DFT results

Within SevenNet-0+D3(BJ) (machine-learned potential), trigonal AlAs₂In₅P₄ (P3m1) (+3% biaxial strain in the (11-20) plane) is found to have an E_strained − E_unstrained of 14.17 meV atom⁻¹ and an average in-plane stress (tensile positive) of 2.924 GPa.
orthorhombic Al₇Co₅ (Amm2) (+1.5% shear strain between [100] and [010]) was studied in MACE-MPA-0 (machine-learned potential), where its E_strained − E_unstrained equals 0.856 meV atom⁻¹ and its tangential stress equals 1.427 GPa.